Calculated properties

Calculations on NbW2MoSi8 in Cmmm, no. 65 with SCAN (remark: doubtful: the average over energy may be far from the value at the Fermi level itself, and can even change the other way) yield a density of states within about 0.4 eV of the Fermi level of 0.225 states/eV per atom.
With DFT (LDA), we obtain for hexagonal gallium nitride (biaxial ε∥ = +1.5%, (11-20) plane) a theoretical band gap of 1.47 eV. Experimentally, unstrained GaN (P63mc) has a band gap of 3.39 eV (300 K).